Calculated properties

MACE-MPA-0 (machine-learned potential) gives vacancy-ordered double perovskite dicesium tin hexaiodide an isotropic aggregate VP of 1.758 km/s, a S-wave velocity of the polycrystalline material of 0.871 km/s and a Debye temperature from elastic wave velocities of 80.02 K. GFN1-xTB (tight binding) predicts that an isolated sheet of ZrSSe (both in-plane lattice constants changed by +0.8%) has a directionally averaged hole effective mass (harmonic mean) of 0.503 m0, a ΔE vs. the undeformed cell of 1.087 meV atom⁻¹ and an average in-plane stress (tensile positive) of 0.504 N/m. DFT-PBEsol predicts that TaVCN (P3m1, trigonal) (biaxially strained by +1.5% in the (10-10) plane) has a lattice constant c of 5.570 angstrom, a mass density of 10.59 g/cc, a mean NN distance of 2.133 angstrom, a smallest first-neighbour distance of nitrogen of 2.124 angstrom, a longest center-to-vertex distance in the N coordination polyhedron of 2.224 angstrom and a perpendicular strain ε⊥ along the (10-10) normal of -0.894 %. DFT-PBE predicts that In2Ga3AuSb6 (P3m1, trigonal) has a heat of formation of -0.07 eV/atom. MACE-MPA-0+D3(BJ) (machine-learned potential) predicts that In4GaAl2P7 (R3m) has a lowest q = 0 optical phonon frequency ν_opt (minus sign if imaginary) of 34.79 1/cm. rVV10 gives ZnSn3O4 (P4mm, tetragonal) (at a pressure of 3 GPa) a directionally averaged hole effective mass (harmonic mean) of 1.035 m0. DFT-PBEsol predicts that TiV2MoN4 (P-3m1, trigonal) (P-3m1 atomic arrangement with 9% mixed pairs) has a heat of formation of -1.25 eV/atom. r²SCAN+rVV10 gives Ti2Ru4PtAl3 (R3m, rhombohedral) (uniaxial strain ∥ [0001]: +3%) a mean density of states in a window of roughly ±0.2 eV centred on EF of 0.333 states/eV per atom, a ΔE vs. the undeformed cell of 10.68 meV atom⁻¹ and a tension-positive uniaxial stress of 8.162 GPa. PBE+D4 gives AgGaSeTe (P4/mmm, tetragonal) a mean density of states in a window of roughly ±0.2 eV centred on EF of 0.409 states/eV per atom and an average Fermi velocity of 8.354 10⁵ m/s. DFT-PBE gives Ga2Al2GeO8 (C2/m) (+1.2% uniaxial strain along [001]) a calculated minimum direct band gap of 2.785 eV. DFT-PBE predicts that Co (Fm-3m) has a net magnetic moment μ of 1.62 Bohr magnetons per atom. Measurements on it find a saturation moment per atom of 1.7 μB (fcc, bulk phase value). DFT-PBEsol predicts that CaHgOS (P63mc, hexagonal) has a calculated minimum direct band gap of 0.753 eV. DFT (LDA) gives Ge2STe (Pm, monoclinic) (biaxially strained by +0.8% in the (001) plane) a ΔE vs. the undeformed cell of 1.033 meV atom⁻¹ and a mean in-plane stress (negative in compression) of 0.899 GPa. DFT-PBE predicts that Ta2S5 (Pbam, orthorhombic) has an electron band mass of 0.40 m0. DFT-PBE predicts that Mn2PCl (R-3m, rhombohedral) (remark: not the ground state) has a net magnetic moment μ of 1.43 Bohr magnetons per atom. MACE-MPA-0 (machine-learned potential) gives V6FeGe (Pm-3) an isotropic aggregate VP of 6.141 km/s, a S-wave velocity of the polycrystalline material of 3.389 km/s and a Debye temperature from elastic wave velocities of 481.5 K.